We ran GGA-PBEsol on HfVO4 (space group Pc) (+1% biaxial strain in the (001) plane) and found that its unit-cell edge length a is 4.938 angstrom, its b lattice parameter is 4.900 angstrom, its length of lattice vector c is 5.249 angstrom, its ρ_calc is 7.725 g cm⁻³, its average nearest-neighbor distance ⟨d_NN⟩ is 1.904 angstrom and its shortest center-to-vertex distance in the V coordination polyhedron is 1.820 angstrom.